Simulation summary

## CuAu$_2$Mg$_3$ in Cmmm, at the lattice parameters of Mg$_3$Ir$_2$Cu
HSE06 hybrid DFT results
calculated E$_g$: 0.00 eV

## AlInWO6 in P312
WC results
calculated E$_g$: 2.27 eV

## BiBa in P-6m2
SCAN results
calculated E$_g$: 0.00 eV

## ReBaF$_6$ in R-3
LDA+SOC results
calculated E$_g$: 0.80 eV

## AlRhTiMg in F-43m
HSE06 hybrid DFT results
calculated E$_g$: 1.15 eV

## MnLiCsTe$_2$ in I-4m2, (001) in-plane biaxial strain of +0.8%
HSE06 hybrid DFT results
remark: not the ground state
calculated E$_g$: 2.26 eV

## La4Se3SCl4 in Pm, +2.4% biaxial strain in the (001) plane
mTASK results
calculated E$_g$: 2.80 eV

## SbNS$_2$Cl$_6$ in Immm, at 1.5 GPa
r2SCAN+rVV10 results
calculated E$_g$: 1.92 eV